Computed values

compound & symmetry & theory & V/N [A^3/atom] \\
\hline
SiSn & R-3m & SevenNet-l3i5 (machine-learned potential) & 27.1 \\